Calculated properties

Crystal & Symmetry & Functional & Result \\
\hline
Sc7Rh3 & P63mc & r2SCAN meta-GGA & average Bader volume per Sc atom 14.9 Å³; average Bader volume per Rh atom 34.4 Å³ \\
BaNi$_4$Sb$_{12}$ & Im$\bar{3}$, no. 204 & r2SCAN meta-GGA & average Bader volume per Ba atom 25.2 Å³; average Bader volume per Ni atom 14.4 Å³; average Bader volume per Sb atom 26.8 Å³ \\
C$_{28}$H$_{28}$Br$_2$Cd$_2$N$_4$O$_{10}$ & P$\bar{1}$, no. 2 & r2SCAN+rVV10 & average Bader volume per N atom 11.8 Å³; average Bader volume per H atom 5.8 Å³; average Bader volume per Cd atom 15.1 Å³; average Bader volume per C atom 9.0 Å³; average Bader volume per O atom 16.4 Å³; average Bader volume per Br atom 39.7 Å³ \\
CaZnPb & P63mc & r2SCAN meta-GGA & average Bader volume per Ca atom 14.9 Å³; average Bader volume per Zn atom 21.9 Å³; average Bader volume per Pb atom 37.5 Å³ \\
NiPt$_2$Cu & R$\bar{3}$m, no. 166 & r2SCAN meta-GGA & average Bader volume per Ni atom 10.5 Å³; average Bader volume per Pt atom 16.3 Å³; average Bader volume per Cu atom 11.0 Å³ \\
Ag2PbAuBr8 & P2/m & r2SCAN+rVV10 & average Bader volume per Ag atom 19.4 Å³; average Bader volume per Pb atom 25.7 Å³; average Bader volume per Au atom 19.6 Å³; average Bader volume per Br atom 34.7 Å³ \\
Y2NiP & P21/m & r2SCAN meta-GGA & average Bader volume per Y atom 16.4 Å³; average Bader volume per Ni atom 22.7 Å³; average Bader volume per P atom 25.9 Å³ \\
Ca$_3$Ga$_2$Si & Pnma, no. 62 & r2SCAN meta-GGA & average Bader volume per Ca atom 16.3 Å³; average Bader volume per Ga atom 38.3 Å³; average Bader volume per Si atom 29.6 Å³ \\
Sr$_3$Ag$_4$In$_4$ & Immm, no. 71 & r2SCAN meta-GGA & average Bader volume per Sr atom 20.8 Å³; average Bader volume per Ag atom 29.1 Å³; average Bader volume per In atom 27.8 Å³ \\
Cs$_3$AuIBr & P2$_1$/m, no. 11 & r2SCAN+rVV10 & average Bader volume per Cs atom 40.7 Å³; average Bader volume per Au atom 36.7 Å³; average Bader volume per I atom 61.2 Å³; average Bader volume per Br atom 47.3 Å³ \\
V$_2$Ni$_3$Rh$_4$ & C2/m, no. 12 & r2SCAN meta-GGA & average Bader volume per V atom 9.1 Å³; average Bader volume per Ni atom 11.2 Å³; average Bader volume per Rh atom 15.3 Å³ \\
GeLi₂S₄Zn & Pna2₁ & r2SCAN meta-GGA & average Bader volume per Li atom 3.7 Å³; average Bader volume per Zn atom 13.3 Å³; average Bader volume per Ge atom 12.8 Å³; average Bader volume per S atom 31.7 Å³ \\
CH$_2$N$_5$Rb & Pnma, no. 62 & r2SCAN+rVV10 & average Bader volume per Rb atom 26.4 Å³; average Bader volume per C atom 5.5 Å³; average Bader volume per N atom 14.3 Å³; average Bader volume per H atom 2.8 Å³ \\
ScHf3Ti2 & P-62m & r2SCAN meta-GGA & average Bader volume per Sc atom 13.1 Å³; average Bader volume per Hf atom 25.5 Å³; average Bader volume per Ti atom 18.5 Å³ \\
SrLaAgTeS2 & Cmcm & r2SCAN+rVV10 & average Bader volume per Ag atom 20.7 Å³; average Bader volume per Sr atom 20.6 Å³; average Bader volume per La atom 21.7 Å³; average Bader volume per Te atom 41.7 Å³; average Bader volume per S atom 33.9 Å³ \\
Ru$_5$Ir$_3$ & Pmm2, no. 25 & r2SCAN meta-GGA & average Bader volume per Ru atom 13.2 Å³; average Bader volume per Ir atom 14.6 Å³ \\